First-principles data

crystal; symmetry; functional; result
monoclinic NaLi₂TiF₈; P2/m, monoclinic; r2SCAN shifted to the HSE06 gap; "long-wavelength limit of the optical refractive index n∞ 1.50; electronic contribution to the dielectric constant 2.26; real refractive index (589 nm) 1.52; Δn(λ → ∞) 0.143; refractive-index anisotropy at 589 nm 0.164; constringence 37"
triclinic C₅H₁₀Cl₂CuN₄; P1̄, triclinic; r2SCAN+rVV10; "average QTAIM charge of Cu 1.03 e; average QTAIM charge of C 0.27 e; average QTAIM charge of N -0.44 e; average QTAIM charge of H 0.05 e; average QTAIM charge of Cl -0.57 e"
orthorhombic La₄BiAs₂; Cmcm, orthorhombic; r2SCAN+rVV10; "plasma frequency 2.21 eV; root mean square (RMS) electron velocity on the Fermi surface 3.15 ×10⁵ m/s; λ × ρ0 33.1 ×10⁻¹⁶ Ω m²; minimum plasma frequency 1.12 eV; ħω_p (max) 2.81 eV; ρ0λ along the best axis 21.0 ×10⁻¹⁶ Ω m²"
tetragonal Sr₂LaRh₄Sb₃; P4̄m2, tetragonal; r²SCAN; "net magnetization 0.027 T; degree of spin polarisation at the Fermi energy 8 %"
monoclinic PbAl₂Cl₈; C2/c, monoclinic; r2SCAN+rVV10; atomic volume 27.4 Å³/atom
cubic LaIn₇; Fm3̄m, cubic; r²SCAN; "PDOS(EF) of lanthanum 5d orbitals per eV per atom of La 0.77; PDOS(EF) of lanthanum 4f orbitals per eV per atom of La 0.17; PDOS(EF) of indium 5s orbitals per eV per atom of In 0.12; PDOS(EF) of indium 5p orbitals per eV per atom of In 0.32"
tetragonal K₂TeBr₄; I4/mmm, tetragonal; r2SCAN+rVV10; "Br 4p electron count per atom (filled states) 5.5; occupied Br 4p band centre relative to the VBM -2.52 eV"
orthorhombic ScSe₂S; Cmcm, orthorhombic; r2SCAN+rVV10; atomic volume 20.1 Å³/atom